Simulation summary

With PBEsol, we obtain for ordered Mg$_{0.25}$Zn$_{0.25}$Cd$_{0.5}$Te in P$\bar{4}$m2 (2:2 superlattice) a density of 5.293 g/cm³, a mean distance to the nearest neighbour of 2.740 Å, a lattice constant a of 4.498 Å, a lattice constant c of 25.59 Å, a mean distance from Mg to its 4 nearest neighbours of 2.775 Å and a mean distance from Zn to its 4 nearest neighbours of 2.662 Å.